Calculated properties

CdGaSbS in R3m, S vacancy, in the growth that favours it most by r2SCAN+rVV10 with HSE06 band edges => defect formation energy at the valence band maximum (q = +2) 1.81 eV, defect formation energy at the valence band maximum (q = +1) 1.90 eV, defect formation energy at the valence band maximum (q = 0) 1.33 eV, defect formation energy at the valence band maximum (q = -1) 2.20 eV, defect formation energy at the valence band maximum (q = -2) 3.09 eV
InGaN2 in Pmc21, Fe on Ga's site by r2SCAN with HSE06 band edges => photoluminescence linewidth at 300 K for recombination of a conduction-band electron with the defect in charge state +1 0.44 eV
alpha-Al₂O₃, calcium–calcium complex (Ca_Al–Ca_Al) by DFT (r2SCAN) (remark: the host may rearrange around Ca_Al–Ca_Al(+1)) => (+/0) charge transition level above the VBM 0.09 eV
U3Si2C2 in I4/mmm, (101) surface, ending in half a plane of U over U and C by DFT (r2SCAN) => surface energy per unit area 1.99 J/m²
ScSbTe₃(102) slab in No. 62, Te-terminated, with Sc beneath by r2SCAN+rVV10 => offset of the empty surface band minimum below the bulk CBM 0.19 eV, average surface stress (fxx + fyy)/2 (positive in tension) 0.2 N/m
Ba₃CaBi₂O₉(0001) slab in No. 164, terminated by half a layer of Ca, with Ba beneath, from the bulk band edges by hybrid DFT (HSE06) => conduction band minimum below the vacuum level 2.97 eV
As₂Se₃ in No. 14 by r2SCAN+rVV10 => energy per unit area required to peel a layer from the bulk 19.9 meV/Å², E_exf 104 meV atom⁻¹, monolayer ionization energy 5.68 eV, χ (monolayer) 3.64 eV
L12 Cu₃Al, V at infinite dilution by DFT (r2SCAN) (remark: it replaces Cu) => E_sol at the solubility limit 0.83 eV, solute relaxation volume 3.5 Å³ per solute atom, solute magnetic moment 1.4 μ_B
Ca₂Ta₂O₇ in No. 12, tantalum-on-calcium antisite defect by r2SCAN with HSE06 band edges => (0/-) charge transition level above the VBM 5.12 eV, (0/-) charge transition level below the CBM 1.13 eV
fresnoite-type Ba₂TiGe₂O₈(110) slab in No. 100, terminated by half a layer of O, with Ti₂O₂ beneath, from the bulk band edges by DFT (r2SCAN) => ionization energy 7.82 eV
RhGa₀.₇₆₇In₀.₂₃₃ in No. 221, random solid solution by DFT (r2SCAN) => formation enthalpy -0.65 eV/atom
Ba₃Si₂As₄ in No. 15, interstitial hydrogen by r2SCAN+rVV10 with HSE06 band edges => (+/-) charge transition level above the VBM 0.80 eV, (+/-) charge transition level below the CBM 0.53 eV
CaMg₂Rh(010) slab in No. 62, Mg-terminated, with CaRh beneath by DFT (r2SCAN) => average surface stress (fxx + fyy)/2 (positive in tension) 1.1 N/m
RhSnS in P21/c, P on S's site, in the growth that favours it most by r2SCAN with HSE06 band edges => defect formation energy at the valence band maximum (q = 0) 1.64 eV, defect formation energy at the valence band maximum (q = -1) 1.65 eV
Zr₃GaO(001) slab in No. 63, Zr-terminated, with O beneath by DFT (r2SCAN) => WF 3.38 eV
Ge(TeO₃)₂ in No. 14, nitrogen incorporated on the oxygen sublattice, 4e (0.29, 0.15, 0.99) by r2SCAN with HSE06 band edges => no. of unpaired electrons for defect charge +3 0.00, no. of unpaired electrons for defect charge +1 0.00, no. of unpaired electrons for defect charge 0 1, no. of unpaired electrons for defect charge -1 0.00
MoTe₀.₇₃₃Se₁.₂₆₇ in No. 194, random solid solution by r2SCAN+rVV10 => formation enthalpy -0.57 eV/atom
Cd3BeSe4 in P-43m, V on Cd's site, in the growth that favours it most by r2SCAN+rVV10 with HSE06 band edges => formation energy with the Fermi level at midgap 0.79 eV
scheelite-type BaMoO₄ in No. 88, molybdenum vacancy by r2SCAN with HSE06 band edges => zero-phonon line for hole capture in charge state 0 3.13 eV, E_rel (h⁺ capture at q = 0) 1.60 eV, vertical emission energy for radiative hole capture by the 0 state 1.53 eV, emission linewidth at 300 K for hole capture by the 0 charge state 0.82 eV
Ba2GeP2 in P21/c, S on P's site, site 4e at 0.24 0.6 0.66, in the growth that favours it most by r2SCAN+rVV10 with HSE06 band edges => defect formation energy at the valence band maximum (q = +1) 0.67 eV, defect formation energy at the valence band maximum (q = -1) 2.16 eV
massicot (PbO), sulfur incorporated on the oxygen sublattice, at the defect's most favorable μ limit by r2SCAN+rVV10 with HSE06 band edges (remark: further charges may be stable) => formation energy with the Fermi level at midgap 1.06 eV
TaO2I in Cmcm by r2SCAN+rVV10 => cell volume per atom 19.0 A^3/atom
Zr₀.₂₅Hf₀.₇₅B₂ in No. 191, random solid solution by DFT (r2SCAN) => ⟨dNN(Hf–B)⟩ 2.52 Å, ⟨dNN(Zr–B)⟩ 2.53 Å
baddeleyite-type HfO₂, carbon–vacancy complex (C_O–V_O) by PBE0 (remark: C_O–v_O(+6) may not be converged) => binding energy Eb (positive if bound) for (C_O–V_O)⁶⁺ from C_O⁴⁺ + V_O²⁺ -0.63 eV